DFT results

r2SCAN gives triclinic CuNiGe₂O₆ (P-1) a magnetic moment of 0.0 μB/atom. HSE06 gives hexagonal indium aluminum oxide (InAlO₃) (P6₃/mmc) a calculated band gap of 4.0 eV.